DFT results

Q: What does DFT (PBEsol) give for MnTiSr<sub>2</sub>O<sub>6</sub> in P4/mmm, #123 (+1% uniaxial strain along [100]) (remark: not the ground state; doubtful)?
A: The near-Fermi-level density of states (DOS, window half-width ≈ 0.2 eV) is 0.105 states/eV per atom and the DOS spin polarization near E<sub>F</sub> is 67.84 %.

Q: What does DFT (LDA) give for GeSi3C3Sn in P3m1 (+1.6% uniaxial strain along [11-20], other dimensions held)?
A: The near-Fermi-level density of states (DOS, window half-width ≈ 0.2 eV) is 0.124 states/eV per atom.

Task: estimate the DFT (LDA) result for NiCoB<sub>2</sub> in P4/mmm, #123.
Answer: near-Fermi-level density of states (DOS, window half-width ≈ 0.2 eV) 0.488 states/eV per atom and Fermi velocity averaged over the Fermi surface 3.407 10⁵ m/s

Q: What does AM05 give for PbMg in Pmma, #51?
A: The near-Fermi-level density of states (DOS, window half-width ≈ 0.2 eV) is 0.415 states/eV per atom and the Fermi velocity averaged over the Fermi surface is 11.68 10⁵ m/s.

Task: estimate the DFT (LDA) result for MnHgTe2 in R3m (remark: not the ground state; doubtful).
Answer: near-Fermi-level density of states (DOS, window half-width ≈ 0.2 eV) 0.129 states/eV per atom and DOS spin polarization near E<sub>F</sub> -15.39 %

Q: What does DFT (PBEsol) give for SrAg2Si2 in I4/mmm (-1% biaxial strain in the (001) plane)?
A: The near-Fermi-level density of states (DOS, window half-width ≈ 0.2 eV) is 0.278 states/eV per atom, the strain energy per atom is 1.484 meV per atom and the average in-plane stress (σ<sub>xx</sub> + σ<sub>yy</sub>)/2 (tensile > 0) is -1.264 GPa.

Q: What does DFT (PBEsol) give for Pb<sub>2</sub>GeSn in P3m1, #156?
A: The near-Fermi-level density of states (DOS, window half-width ≈ 0.2 eV) is 0.577 states/eV per atom and the Fermi velocity averaged over the Fermi surface is 7.397 10⁵ m/s.

Q: What does DFT (r2SCAN) give for PdH in Fm-3m, #225 (+1.6% biaxial strain in the (001) plane)?
A: The near-Fermi-level density of states (DOS, window half-width ≈ 0.2 eV) is 0.230 states/eV per atom, the Fermi velocity averaged over the Fermi surface is 7.888 10⁵ m/s, the strain energy per atom is 1.135 meV per atom and the average in-plane stress (σ<sub>xx</sub> + σ<sub>yy</sub>)/2 (tensile > 0) is 1.246 GPa.

Task: estimate the DFT (r2SCAN) result for VInO<sub>3</sub> in R32, #155.
Answer: near-Fermi-level density of states (DOS, window half-width ≈ 0.2 eV) 0.136 states/eV per atom, DOS spin polarization near E<sub>F</sub> 99.99 % and maximum spin magnetic moment on a single atom 1.557 Bohr magnetons

Q: What does PBE+SOC give for NiPtGe<sub>2</sub> in Pmc2<sub>1</sub>, #26 (+2.4% uniaxial strain along [010], other dimensions held)?
A: The near-Fermi-level density of states (DOS, window half-width ≈ 0.2 eV) is 0.305 states/eV per atom.

Task: estimate the revPBE result for Sn<sub>2</sub>Ag in Fm-3m, #225 (on the lattice of IrSn2) (remark: doubtful).
Answer: near-Fermi-level density of states (DOS, window half-width ≈ 0.2 eV) 0.454 states/eV per atom and Fermi velocity averaged over the Fermi surface 11.31 10⁵ m/s

Q: What does DFT (LDA) give for Hg<sub>2</sub>CaAs<sub>2</sub> in I4/mmm, #139 (remark: doubtful: it relaxed to a cell whose proportions differ from the given one's by over 8%)?
A: The near-Fermi-level density of states (DOS, window half-width ≈ 0.2 eV) is 0.402 states/eV per atom.

Q: What does PBE+D3(BJ) give for MoNbSe<sub>2</sub>Te<sub>2</sub> in P-6m2, #187 (at 3 GPa) (remark: doubtful: the average over energy may be far from the value at the Fermi level itself, and can even change the other way)?
A: The near-Fermi-level density of states (DOS, window half-width ≈ 0.2 eV) is 0.816 states/eV per atom.

Q: What does WC give for CuTi in R-3m, #166?
A: The near-Fermi-level density of states (DOS, window half-width ≈ 0.2 eV) is 1.117 states/eV per atom and the Fermi velocity averaged over the Fermi surface is 3.483 10⁵ m/s.

Task: estimate the DFT (r2SCAN) result for a 2D form of TaTe<sub>2</sub>.
Answer: near-Fermi-level density of states (DOS, window half-width ≈ 0.2 eV) 0.881 states/eV per atom

Q: What does DFT (r2SCAN) give for TaWRe2P4 (tantalum tungsten rhenium phosphide) in Amm2?
A: The near-Fermi-level density of states (DOS, window half-width ≈ 0.2 eV) is 0.429 states/eV per atom.